Calculated properties

Compound & Space group & System & Functional & CBM depth below vacuum [eV] \\
\hline
beta-Y2Si2O7 & C2/m & (110) surface, 10.7 Å film & r2SCAN+rVV10 & 1.71 \\